First-principles data

crystal & system & theory & R(Br-H) in the transition-state geometry, new bond [Å] & R(Sn-H) in the transition-state geometry, bond broken [Å] & R(Ge-Br) in the transition-state geometry, bond broken [Å] & lower bound on the TS imaginary frequency [1/cm] \\
\hline
otherwise bare Ge(111) (2×2) adatom surface & reaction Br* + H* → HBr(g) (recombinative desorption) at an adatom and the nearest rest atom (Ge-Br and Sn-H), lateral cell area of 1.66 nm² & r²SCAN+rVV10 & 1.69 & 2.02 & 2.91 & 163 \\